First-principles data

crystal; system; theory; shortest Co-Ni distance from the solute [Å]; shortest Co-Al distance from the solute [Å]; Bader charge of the Co solute [e]; Hirshfeld magnetic moment of the Co solute [μB]; Voronoi volume of the Co solute [Å³]
Co substituting for Al at the Σ7 (321)[-111] symmetric tilt grain boundary in CsCl-type NiAl; most stable site, one solute atom per 0.92 nm²; r²SCAN; 2.40; 2.50; -0.08; 1.88; 12.0